DFT results

| crystal | space group | functional | volume [Å³/atom] |
|---|---|---|---|
| orthorhombic Bi1 Cu2 In1 Te4 | Pnma, No. 62 | r2SCAN+rVV10 | 29.8 |
| Mn2VS3 | R-3c | r2SCAN+rVV10 | 16.4 |
| monoclinic As3 Sc1 Se6 | Cm, No. 8 | r2SCAN+rVV10 | 24.4 |
| rhombohedral Al2 C3 Nb1 | R-3m, No. 166 | r2SCAN+rVV10 | 11.2 |
| monoclinic O5 Si2 Zn1 | P21, No. 4 | r2SCAN meta-GGA | 13.4 |
| monoclinic Ge1 Ta4 | C2, No. 5 | r2SCAN meta-GGA | 17.5 |
| hexagonal N4 Nb3 | P63/m, No. 176 | r2SCAN meta-GGA | 11.4 |
| trigonal Hf2 Mn6 Si1 Ti2 V1 | P-3m1, No. 164 | r2SCAN meta-GGA | 14.7 |